First-principles data

We ran r2SCAN on Nb4 Si4 Ta1 Ti1 (P4/m) (+0.5% biaxial strain parallel to (001)) and found that its lattice constant a is 6.719 Å, its lattice constant c is 3.487 Å, its density is 7.517 g/cm³, its mean distance to the nearest neighbour is 2.530 Å, its shortest distance from Si to its first shell of neighbours is 2.418 Å and its longest distance from Si to its first shell of neighbours is 2.689 Å. We ran r2SCAN on VAuAl (Cmcm) and found that its lattice constant a is 4.414 Å, its lattice constant b is 7.653 Å, its lattice constant c is 5.630 Å, its density is 9.599 g/cm³, its mean distance to the nearest neighbour is 2.638 Å and its mean distance from V to its 14 nearest neighbours is 2.899 Å. We ran r2SCAN on Ag1 Ni2 S4 V1 (P-42m) (uniaxial strain ∥ [110]: +1.2%) and found that its lattice constant a is 5.345 Å, its lattice constant c is 5.807 Å, its density is 4.050 g/cm³, its mean distance to the nearest neighbour is 2.254 Å, its shortest distance from Ni to its first shell of neighbours is 2.224 Å and its longest distance from Ni to its first shell of neighbours is 2.226 Å. We ran r2SCAN on Nb1 Ru2 Ta2 W1 (Cmmm) (P = 5 GPa) and found that its lattice constant a is 4.438 Å, its lattice constant b is 13.47 Å, its lattice constant c is 3.167 Å, its density is 14.75 g/cm³, its mean distance to the nearest neighbour is 2.724 Å and its shortest distance from Ta to its first shell of neighbours is 2.723 Å. When Ni1 Rh1 Ta1 (P63/mmc) is calculated with PBEsol, the lattice constant a is 4.233 Å, the lattice constant c is 5.280 Å, the density is 13.88 g/cm³ and the mean distance to the nearest neighbour is 2.509 Å. When Au1 K1 Mg1 Se2 (P2/c) is calculated with r2SCAN, the lattice constant a is 7.339 Å, the lattice constant b is 5.657 Å, the lattice constant c is 6.932 Å, the density is 5.007 g/cm³, the mean distance to the nearest neighbour is 2.651 Å and the β of the conventional cell is 105.4 °. When 2H-tungsten disulfide (-2% biaxial strain parallel to (0001)) is calculated with r²SCAN+D3(BJ), the lattice constant a is 3.105 Å, the lattice constant c is 12.49 Å, the density is 7.895 g/cm³, the mean distance to the nearest neighbour is 2.392 Å, the shortest distance from W to its first shell of neighbours is 2.392 Å and the longest distance from W to its first shell of neighbours is 2.392 Å. In the lab, unstrained WS2 (C7, P63/mmc) shows a = 3.16, c = 12.3 Å and a density of 7.5 g/cm³. We ran r2SCAN on In2 Mg1 S3 Se1 (P1) and found that its lattice constant a is 5.691 Å, its lattice constant b is 5.740 Å, its lattice constant c is 6.895 Å, its density is 3.859 g/cm³, its mean distance to the nearest neighbour is 2.482 Å and its shortest distance from S to its first shell of neighbours is 2.456 Å. When Ca2PbBr6 (C2/m) is calculated with r²SCAN+D3(BJ), the lattice constant a is 17.61 Å, the lattice constant b is 4.289 Å, the lattice constant c is 8.039 Å, the density is 4.221 g/cm³, the mean distance to the nearest neighbour is 2.914 Å and the β of the conventional cell is 96.34 °. When indium monotelluride (P-1) is calculated with rVV10, the lattice constant a is 4.536 Å, the lattice constant b is 5.017 Å, the lattice constant c is 6.622 Å, the density is 6.022 g/cm³, the mean distance to the nearest neighbour is 2.927 Å and the mean distance from Te to its 3 nearest neighbours is 2.958 Å. When InTe (tetragonal, I4/mcm) is measured, the density is 6.29 g/cm³. We ran r2SCAN on Ni1 Pd1 Ti5 V1 (Pmm2) and found that its lattice constant a is 4.945 Å, its lattice constant b is 4.961 Å, its lattice constant c is 4.890 Å, its density is 6.304 g/cm³, its mean distance to the nearest neighbour is 2.487 Å and its shortest distance from Ti to its first shell of neighbours is 2.394 Å. When lead hafnate (R3c) is calculated with r2SCAN, the lattice constant a is 5.842 Å, the lattice constant c is 14.46 Å, the density is 10.11 g/cm³, the mean distance to the nearest neighbour is 2.124 Å and the mean distance from Pb to its 6 nearest neighbours is 2.627 Å. When GaAl3P2Bi2 (R3m) (-1.5% biaxial strain in the (0001) plane) is calculated with r2SCAN, the lattice constant a is 4.115 Å, the lattice constant c is 41.45 Å, the density is 5.166 g/cm³, the mean distance to the nearest neighbour is 2.481 Å, the shortest distance from Ga to its first shell of neighbours is 2.469 Å and the longest distance from Ga to its first shell of neighbours is 2.730 Å. We ran r2SCAN on Al1 Fe1 Ni1 Ti1 (F-43m) and found that its lattice constant a is 5.838 Å, its density is 6.322 g/cm³, its mean distance to the nearest neighbour is 2.528 Å, its shortest distance from Al to its first shell of neighbours is 2.528 Å and its longest distance from Al to its first shell of neighbours is 2.528 Å. We ran r2SCAN on F2 Se1 Te1 Y2 (C2/m) (+0.5% biaxial strain parallel to (010)) and found that its lattice constant a is 19.05 Å, its lattice constant b is 4.085 Å, its lattice constant c is 7.142 Å, its density is 5.094 g/cm³, its mean distance to the nearest neighbour is 2.638 Å and its shortest distance from Y to its first shell of neighbours is 2.359 Å. When Be1 C1 N2 (I-4m2) is calculated with r2SCAN, the lattice constant a is 2.971 Å, the lattice constant c is 8.587 Å, the density is 2.148 g/cm³, the mean distance to the nearest neighbour is 1.355 Å, the shortest distance from C to its first shell of neighbours is 1.223 Å and the longest distance from C to its first shell of neighbours is 1.223 Å.